Formula, Symmetry, System, Theory, Result, experiment
trigonal OZr3, "P-31c, trigonal", -, r2SCAN, crystallographic density Dx 6.671 g cm⁻³; mean NN distance 2.298 Å; a 5.675 Å; length of lattice vector c 10.34 Å; average nearest-neighbor distance at the 2-coordinate Zr site 2.299 Å, -
tetragonal Ge2UZn2, "I4/mmm, tetragonal", -, r²SCAN+SOC, magnetization M 0.45 μB/atom, -
cubic GeNi7, "Fm-3m, cubic", -, WC, computed band-gap energy 0.00 eV, -
CaTi2O4-type magnesium aluminum oxide, -, +1.2% biaxial strain parallel to (001), HSE06, computed smallest direct gap 6.962 eV, -
Fe7Co3PdNi3, P4mm, -, PET-OMat-S (machine-learned potential), atomic volume 11.7 Å³ per atom, -
hexagonal GeY, "P63/mmc, hexagonal", wurtzite input cell, PBEsol, formation energy from the elements -0.31 eV per atom, -
orthorhombic hydrogen iodide, "Pnma, orthorhombic", -, HSE06+D3, a 6.028 Å; b 7.165 Å; length of lattice vector c 5.975 Å; crystallographic density Dx 3.293 g cm⁻³; mean NN distance 1.627 Å, HI (phase not stated): density = 3.58 g/cm³ (corrected to 0 K)
trigonal HfIn3Rh8, "P3m1, trigonal", fixed Cd3HfRh8 cell, HSE06, mean density of states in a window of roughly ±0.4 eV centred on EF 0.533 states/eV per atom, -